Simulation summary

Calculations on the Si_Ga–F_i center in InGaZnO4 in P2/m, monoclinic (ordered-cation model, N↑ − N↓ equivalent to 1 μB at q = +1 and 0 μB at q = 0, q = 0 not in its lowest-energy configuration but a metastable one) with HSE06 (remark: the same atoms are lower as another defect; one vibration describes it poorly; such barriers missed their lab check, and real ones can be far lower) yield a classical electron capture barrier at charge +1 from the configuration coordinate diagram of 0.04 eV.
Calculations on an As atom (bonded to 2 H and C, and to Cu of the surface) of intact adsorbed AsH2(tBu) on bare (111)-oriented copper surface (surface coverage 1.14 nm⁻²) with r²SCAN ΔSCF on r²SCAN+rVV10 geometries (remark: its lab check passed, but had no case like this; its calibration, in a metal, may not carry over) yield an As 3d5/2 core-level binding energy relative to EF (calibrated against one experimental peak) of 42.45 eV.
With ωB97M-V/SMD//B3LYP-D4, we obtain for the third intermediate in the aqueous cleavage of the Ge-O bond of GeF3-OSi(OH)3 (a cluster model of a silicate of Ge) by HF2⁻ (3 further explicit waters, etchant at 1 mol/L, associative path; at this point: adduct) a WBI of the Ge–O bond to the leaving group of 0.36, an IAO net charge q(Ge) of the central atom of 1.85 e and a net atomic charge of the leaving O from IAO population analysis of -0.84 e.
With rev-vdW-DF2//r²SCAN+rVV10, we obtain for the reaction Cl(surface) + HF(g) → F(surface) + HCl(g) on Ge(100)-(2×1):Cl (one Cl on each dimer atom) with 6.3 Cl per nm² replaced by F (A = 1.28 nm² per surface cell) (remark: r2SCAN+rVV10 missed its lab check on metals) a coverage-averaged reaction energy, 0 → this coverage of 0.37 eV and a mean ΔE_rxn from 4.7 nm⁻² up to this coverage of 0.37 eV.
Calculations on initially bare rutile TiO2(110), after replacing 3.5 O per nm² by S (A = 1.15 nm² per surface cell) with r²SCAN+rVV10 (remark: from a provisional projection; sensitive to the slab's thickness) yield a mean S-Ti ICOHP for added S bonded to 3 Ti of -3.13 eV and an ICOBI_avg (S–Ti) for added S with 3 S–Ti bonds of 0.66.
With r2SCAN, we obtain for an In atom (bonded to 6 O; 3.72 Å from the defect) at an O vacancy (charge +2; the missing O was bonded to 3 In and 1 Ga; nearest metals In at 2.4 Å, Ga at 2.5 Å, In at 2.5 Å, In at 2.6 Å and Ga at 3.3 Å) in amorphous In-Ga oxide (In:Ga = 2:1) (remark: such values missed their lab check, which had only other elements; a learned potential made the glass; includes a lasting rearrangement of the glass) a nuclear quadrupole interaction constant C_Q(¹¹⁵In) of 267 MHz and an EFG asymmetry parameter η of 0.28.
With DLPNO-CCSD(T)/CBS//B3LYP-D4 plus ωB97M-V/SMD solvation, we obtain for the Si(NH2)3-NH2 + HF reaction in water (Si–N bond breaking, silicon nitride cluster model) (1 extra explicit H2O, etchant concentration 1 mol/L, stepwise via adduct) (remark: this method missed its lab check) a relative Gibbs energy of the pre-reactive complex (25 °C, separated reactants as zero) of 7.9 kJ mol⁻¹, a ΔG_TS1 relative to the sum of the isolated reactants (Si–F bond making, T = 25 °C) of 20.8 kJ mol⁻¹, a ΔG of the first intermediate (adduct) vs. separated reactants at 25 °C of -48.9 kJ mol⁻¹, a second-intermediate free energy referenced to the free reactants (adduct, 25 °C) of -48.7 kJ mol⁻¹, a relative free energy of TS2 at 25 °C (Si-N cleavage, separated reactants taken as zero) of -31.4 kJ mol⁻¹ and a relative free energy of the product complex (PC) at 25 °C, with the sum of the isolated reactants set to zero of -93.3 kJ mol⁻¹.
Calculations on Ga on Al's site next to interstitial H in α-Al2O3 in R-3c (charge 0, spin 1/2, about C3 symmetry, nucleus: O with 4 Al at 1.87 to 1.99 Å and 1 H at 2.02 Å, 2.02 Å from the atom with the most spin, mean of 3 alike) with HSE06 (remark: this charge is never the stable one) yield a l = 1 component of the spin population in the atom's PAW sphere of 0.041 electrons.
With HSE06 + transition-state theory with a kT/h prefactor, we obtain for a Ge dangling bond (backed by two Si and one Ge) near the interface of SiO2 on relaxed Si0.5Ge0.5(001) (0.9 Å into the Si0.5Ge0.5 from interface 1, total charge 0, reaction: Ge-H → bare Ge + H in a nearby bond) (remark: one path at one site in one model; this method missed its lab check) a log₁₀ of the forward reaction rate (s⁻¹) including zero-point energy at 125 °C of -14.4 and a log₁₀ of the forward reaction rate (s⁻¹) including zero-point energy at 400 °C of -3.0.
Calculations on randomly distributed C_Si substitutional defects in ZrSi2 in Cmcm, orthorhombic (Si-site fraction 9%, overall site fraction 5.9/100) with PBEsol yield a Fermi-level DOS per atom of 0.26 states/(eV atom).
Calculations on an O atom (bonded to 2 Ga and 1 Zn; 3.22 Å from the defect) at interstitial H (charge -1; as a hydroxyl; nearest metals In at 2.6 Å, Ga at 2.6 Å, In at 2.6 Å, In at 2.6 Å and Ga at 2.9 Å) in a-In–Ga–Zn–O with cation ratio In:Ga:Zn = 3:2:1 with r2SCAN (remark: not checked against measurements; a learned potential made the glass; it may ionize in a larger cell; metals trap two of the electrons, and in HSE06 such forms are almost never as stable as charge +1; without the cell's charged background, about 0.2 eV higher per unit of positive charge; with the core hole its sign may differ) yield a ΔEB(O 1s, initial state) with respect to the pristine-film O average of 0.19 eV and an initial-state O 1s core-level binding energy shift relative to the same atom in the defect-free structure of -0.14 eV.
With HSE06 ΔSCF on r²SCAN+rVV10 geometries, we obtain for a Si atom (in C4H12NSi; bonded to 2 H and N, and to O of the surface) of the adsorbed product of the step O-H* + SiH2(NEt2)2 → O-SiH2(NEt2)* + HNEt2 on hydroxylated wurtzite ZnO(10-10) slab with surface densities of 3.0 terminal OH, 3.0 bridging OH and 3.0 H2O per nm² (surface coverage 0.75 nm⁻²) (remark: not checked against measurements; the product may have lower forms) a shift in Si 2p3/2 binding energy from Si bonded to 2 H and 2 N in gas-phase SiH2(NEt2)2 of -0.63 eV.
With rev-vdW-DF2, we obtain for the splitting of surface-bound SiH2I2 into surface-bound SiHI2 and H on the Co/Si-terminated (100) face of CoSi already carrying 8.5 adsorbed chlorine atoms per square nanometer (lateral cell area: 1.17 nm²) (remark: not checked against measurements; the surface itself rearranges; it may split as it lands; the layer rearranges into a higher form than its reference, and a lower one may exist) a reaction energy at infinite separation of the adsorbed species of 1.19 eV.
Calculations on 5 MoOCl4 (g) + 32 SiHCl3 (g) → Mo5Si3 (s) + 29 SiCl4 (g) + 11 H2 (g) + 5 H2O (g) with rev-vdW-DF2 (remark: this method missed its lab check, putting depositions too far uphill) yield a reaction energy (electronic) of -13.80 eV, a free energy of reaction, ΔGr, at 200 °C and a partial pressure of 1 bar for each gas of -15.32 eV, a free energy of reaction, ΔGr, at 300 °C and a partial pressure of 1 bar for each gas of -15.69 eV and a free energy of reaction, ΔGr, at 400 °C and a partial pressure of 1 bar for each gas of -16.05 eV.
With rev-vdW-DF2, we obtain for inward hopping of S at the Sc termination of ScSi(010) (axes c < a < b, 1.7 S atoms/nm², from its most stable site up to 2.15 Å deep to that 2.15 to 4.3 Å deep) (remark: not checked against measurements; run without spin, though it may be magnetic; metastable, as a structure with a displaced host atom lies over 1 eV lower; a whole plane shifted sideways, so it may depend on the slab's size; a lower route may have been missed; the saddle leads to a state with a displaced host atom; not the effective barrier, as the route passes a lower minimum that would trap the atom) a saddle-point energy relative to the initial site, ZPE not included of 0.04 eV.
Calculations on an O atom (bonded to 1 In and 2 Ga; 2.87 Å from the defect) at an O vacancy (charge +2; the missing O was bonded to 3 Ga; nearest metals Ga at 2.1 Å, Ga at 2.3 Å, Ga at 2.7 Å, Ga at 2.7 Å and Ga at 3.8 Å) in amorphous In-Ga oxide (In:Ga = 1:5) with r2SCAN (remark: not checked against measurements; a learned potential made the glass; without the cell's charged background, about 0.2 eV higher per unit of positive charge; with the core hole its sign may differ) yield a ΔEB(O 1s, initial state) with respect to the pristine-film O average of 0.44 eV and an initial-state O 1s core-level binding energy shift relative to the same atom in the defect-free structure of 0.94 eV.